formula  case  theory  remark  net spin on all the La atoms [electrons]  net spin on all the O atoms [electrons]  net spin on all the Zr atoms [electrons]
A-La2O3  Zr on the La site adjacent to a missing O atom, defect charge 0, S = 1/2, O position (4 × La, d_avg = 2.39 Å), ~Cs point symmetry  r²SCAN on HSE06 geometries  this charge is never the stable one  0.55  0.36  0.08